First-principles data

Compound & Symmetry & Case & Functional & Remark & Result \\
\hline
gas-phase dissociation Ru(acac)2(CO)⁺ → Ru(acac)2 + CO⁺ & - & acac: acetylacetonato & ωB97M-V//ωB97X-D3(BJ) & not checked against measurements & fragmentation energy at 0 K 8.79 eV \\
bulk SnO$_2$ (P42/mnm) in which Bi substitutes for 6.25 mol% of the Sn (dopant density 1.7×10²¹ cm⁻³) & - & non-SOC calculation, ordered array of neutral impurities, host at its undoped r2SCAN lattice constants & LAK on r²SCAN geometries & not checked against measurements; its carriers are neither clearly free nor bound; the conduction band edge is ill-defined & doping-induced shift of the lowest sublevel of the split conduction band edge (majority spin) -1.249 eV; fraction of the majority-spin conduction-band-edge spectral weight in the lowest of its split levels 51 %; energy change from undoped to doped crystal for the second-lowest majority-spin sublevel of the conduction band minimum 0.869 eV; spectral weight of the second-lowest level into which the conduction band edge splits (majority spin) 47 % \\
amorphous In-Ga-Zn oxide (In:Ga:Zn = 1:3:6) & - & O atom (bonded to 1 In and 3 Zn; 3.43 Å from the defect) at interstitial H (charge -1; as a hydroxyl; nearest metals Zn at 2.4 Å, Ga at 2.4 Å, Zn at 2.6 Å, Ga at 2.9 Å and Zn at 3.2 Å) & HSE06 on r²SCAN geometries & such values missed their lab check; a learned potential made the glass; it may ionize in a larger cell; metals trap two of the electrons, and in HSE06 such forms are almost never as stable as charge +1 & ¹⁷O QCC (C_Q) 2.06 MHz \\
amorphous Al2O3 with 7.2 OH per nm² & - & tricarbonyl(cycloheptatriene)molybdenum adsorbed on a full inhibitor layer of aniline (bound by aniline + OH* → C6H6N* + H2O; 4.5 per nm²), less one molecule per cell,, 1.11 nm² cell & ωB97M-V//r²SCAN+rVV10 & not checked against measurements; one patch of a glass that a learned potential made; the slab has a lower form & adsorption energy for molecular (undissociated) adsorption, negative if favourable -0.79 eV \\
silicon carbide & P6$_3$mc & double-layer Shockley stacking fault (6,2) on the (0001) basal plane, 4H stacking, Zhdanov indices ordered towards the Si face, biaxial ε$_∥$ = +2%, positive for tension & HSE06 on r²SCAN geometries & - & change in electron potential energy across the fault in the direction of the cation face -0.300 eV \\
layered hexagonal (held flat) AlN with In on 33.3% of the cation sites & - & clamped to the wurtzite phase's (0001) plane at +3% biaxial strain, one quasi-random Al32In16N48 cell & PBEsol & not checked against measurements & ΔE relative to the wurtzite film 308.7 meV per formula unit \\
cubic yttrium(III) oxide & Ia$\bar{3}$ & O self-interstitial, charge +1, spin 1/2, about C1 symmetry, nucleus: O with 4 Y at 2.26 to 2.35 Å, 2.85 Å from the atom with the most spin & HSE06 & - & spin-up minus spin-down p occupation in the atom's PAW sphere 0.025 electrons \\
(2×1) Ge(100) with one hydrogen atom chemisorbed on each atom of the surface dimers & - & etch step (*Ge)GeF3 + HCl(g) → *GeH + GeClF3(g) (HCl breaking the last Ge-Ge back bond; once the site has reacted with 2 HF), in-plane cell area of 1.28 nm² & r²SCAN+rVV10 & this method missed its lab check on barriers; a better way to the gas may need less; other bonds change too & largest forward energy span between any two states of the reaction profile, including desorption 1.76 eV \\
cyclo[CH(O)CHCHCHCH]_ads → Cp_ads + O_ads on the (111) facet of Ni & - & - & r²SCAN+rVV10//rev-vdW-DF2 & the same calculation in rev-vdW-DF2 missed its lab check & activation energy from the adsorbed reactant 0.46 eV \\
clean Si(001)-2×1, with its top layer of Sb & - & reaction Si (adatom) + Sb (top layer) → Si (top layer) + Sb (adatom) (an adatom's exchange into the top layer), 2.36 nm² cell & rev-vdW-DF2//r²SCAN+rVV10 & not checked against measurements & forward reaction barrier, E$_a$,fwd 0.61 eV; energy barrier of the reverse step 0.87 eV \\
reaction CH$_3$C(O)CHC(CH$_2$)O* → CH$_3$C(CH)O* + CH$_2$CO* on Si-terminated MnP-type RhSi(011) (axes b < a < c) & - & - & rev-vdW-DF2 & - & d(C–C) at the saddle point for the bond being cleaved 2.13 Å; imaginary frequency of the transition state (magnitude, rigid slab) 263 cm^-1; net charge on the adsorbate at the saddle point (Bader partitioning) -1.91 e; ZPE difference between transition state and initial state -0.05 eV \\
single Cu adatom on Ta(110) with 0.25 ML Sn substituted into the top layer & - & - & r²SCAN+rVV10 & the added element's arrangement is assumed & minimum adatom–Ta distance at the TS of the lowest-barrier hop 2.43 Å; height above the topmost atom of the clean surface at the saddle point of the lowest-barrier hop 1.62 Å; Bader charge in the transition state (TS) of the easiest hop -0.29 e; magnitude of the Hirshfeld atomic spin population N↑ − N↓ of the adatom at the easiest hop's saddle point 0.00 μB \\
SiCl adsorbed on Ni/Si-terminated NiSi(111) precovered with 13.0 Si per nm² & - & 1.16 nm² cell & rev-vdW-DF2 & - & shortest bond from adsorbate Si to surface Si 2.34 Å; Si–Cl bond distance in the adsorbate 2.08 Å \\
polar orthorhombic (Pca21) ZrO2 with Te on 12.5% of the cation sites & - & stress-free, one quasi-random Zr28Te4O64 cell, uniform polarization reversal with oxygen crossing the cation planes, through Pbcm & r²SCAN+rVV10 & not checked against measurements & polarization reversal barrier 155.6 meV per formula unit; reaction energy of polarization switching, E$_{final}$ − E$_{initial}$, without dopant rearrangement -1.2 meV per formula unit; ½ΔP on switching, c-axis component 74.1 μC/cm² \\
clean TiN(100) & - & reaction [C2H3O2]* + Hf(NMe2)4 → NMe2* + [C2H3O2]Hf(NMe2)3* (Hf(NMe2)4 = tetrakis(dimethylamido)hafnium) at a full inhibitor layer of acetic acid (bound by AcOH → C2H3O2* + ½ H2; 5.6 per nm²), less one molecule per cell,, A = 1.78 nm², P = 10 Pa & transition-state theory on optB88-vdW//r²SCAN+rVV10 & not checked against measurements; its electronic state is in doubt; the product can fall back, so it assumes a further step that takes 1 s; with estimated vibrations & log10(net TOF / s⁻¹) at 150 °C, without competing reactions -13.7; log10(net TOF / s⁻¹) at 250 °C, without competing reactions -14.6; log10(net TOF / s⁻¹) at 350 °C, without competing reactions -15.5 \\
low-density amorphous InGaZnO$_4$ (5.53 g/cm³) & - & O atom (bonded to 2 In and 2 Zn; 3.41 Å from the defect) at interstitial H (charge +1; as a hydroxyl; nearest metals In at 2.6 Å, In at 2.7 Å, Zn at 2.8 Å, Zn at 3.0 Å and In at 3.1 Å) & r2SCAN & such values missed their lab check; a learned potential made the glass & ¹⁷O QCC (C_Q) -1.29 MHz; EFG tensor asymmetry 0.59 \\
the aqueous reaction HF + SiH2(OSiH3)2 → SiH2F(OSiH3) + SiH3(OH) & - & undissociated molecules at 1 mol/L in pure water, no explicit solvent & PBE0-D3(BJ)/SMD//B3LYP-D4 & checked against only a few measurements; the continuum hydrates HF too weakly & Gibbs free energy of reaction at 25 °C -24.4 kJ/mol \\
the aqueous cleavage of the Si-C bond of Si(OH)3-CH2SiH3 (a cluster model of SiC or SiCO) by acid hydrolysis with H3O⁺ & - & no further explicit waters, etchant at 1 mol/L, direct path with no adduct & r²SCAN-D4/SMD//B3LYP-D4 & this method missed its lab check; with so few waters the separated reactants lie too high, so the etchant seems too reactive & relative Gibbs energy of the pre-reactive complex (25 °C, separated reactants as zero) -10.2 kJ/mol; free energy of TS1 (H transfer) relative to isolated reactants at 25 °C 103.4 kJ/mol; Gibbs energy of the uncleaved intermediate referenced to infinitely separated reactants at 25 °C 71.6 kJ/mol; Gibbs energy of the second transition state relative to the separated reactants (Si-O forms and Si-C breaks, 25 °C) 84.4 kJ/mol; relative free energy of the product complex (PC) at 25 °C, with the sum of the isolated reactants set to zero -33.7 kJ/mol \\
rhodium aluminide & Pm$\bar{3}$m & Ni dopant on a Rh site & PBEsol & not checked against measurements & E$_f$ − E$_f$,min for Ni sites, Rh-rich limit bounded by zero native defect formation energy 1.58 eV; E$_f$ − E$_f$,min for Ni sites, Al-rich limit bounded by zero native defect formation energy 0.00 eV; E$_f$ − E$_f$,min for Ni sites at mid-range chemical potentials 0.00 eV \\
gas-phase reaction MgCp(OtBu) → MgCp + OtBu & - & - & ωB97M-V//PBE0-D3(BJ) & not checked against measurements & bond dissociation enthalpy at 298 K 407.4 kJ/mol; ΔG$_{rxn}$ at 298 K and 1 bar 356 kJ/mol; ΔG$_{rxn}$ at 500 K and 1 bar 318 kJ/mol; ΔG$_{rxn}$ at 700 K and 1 bar 280 kJ/mol \\
the gas-phase ligand exchange RuF5 + AlH3 → RuHF4 + AlH2F & - & - & ωB97X-D3(BJ) & - & length of the newly formed Ru–H bond in the first product 1.55 Å; Ru–H Mayer bond order in the first product (new bond) 0.93; Hirshfeld stockholder charge on the first product's ruthenium atom 0.88 e; d(Al–F) of the new bond in the second product 1.66 Å; BO_Mayer(Al–F) of the new bond in product 2 1.08; q(Al) (Hirshfeld, second product) 0.61 e \\
self-trapped hole center in the peroxide configuration (q = +2) in amorphous In-Ga-Zn oxide (1:1:2 cation ratio) & - & in the few-Å vicinity of a VBM O atom, initially threefold coordinated by Zn (1.88, 1.90, 1.91 Å) & r2SCAN & a learned potential made the glass; not checked against measurements, and a related check on crystals missed; one site in one model; includes a lasting rearrangement of the glass; the holes would rather be in the valence band & (0/2+) thermodynamic transition level below the conduction band edge 1.61 eV; (0/2+) thermodynamic transition level above the valence band edge -0.26 eV \\
H-passivated Si(110) surface with one H bonded to each top-layer Si & - & band of the symmetric Hf-Cl stretch of Cl bonded to Hf (one mode per cell) at the reacting site after the step Si-H* + HfCl4 → Si-HfCl3* + HCl, simulation cell of 1.3 nm² & PBEsol & the product may have lower forms & harm. freq. 380 cm^-1 \\
a-InZnO (In:Zn = 1:2) & - & O atom (bonded to 2 In and 2 Zn; 3.51 Å from the defect) at an O vacancy (charge 0; the missing O was bonded to 2 In and 2 Zn; nearest metals In at 2.0 Å, Zn at 2.0 Å, Zn at 2.1 Å, In at 2.4 Å and Zn at 3.4 Å) & LAK on r²SCAN geometries & such values missed their lab check; a learned potential made the glass; it may ionize in a larger cell & ¹⁷O QCC (C_Q) 1.86 MHz \\